Crystal, System, Theory, Remark, Result
unsupported 8-cation-layer (011) slab cleaved from ferroelectric o-ZrO2 (Pca21), "polar axis ∥ c, O→N substitution on the (+) face and H⁺ added on the (−) face, 1 each per cell (38 Å²)", one-shot HSE06 on r²SCAN+rVV10 orbitals and geometries, "not checked against measurements; rough, as the bare film leaves this phase", "energy change from the bare film (per pair of charges put on the faces, taking up NH3 and giving off H2O, negative if favorable) 2.390 eV"
isolated neutral Mg–Kr atom pair, "zero of energy at infinitely separated atoms, lowest electronic state obtained", scalar-relativistic LDA, not checked against measurements, interaction energy (3 Å apart) 0.093 eV; interaction energy (3.25 Å apart) 0.006 eV; interaction energy (3.5 Å apart) -0.033 eV; interaction energy (3.75 Å apart) -0.045 eV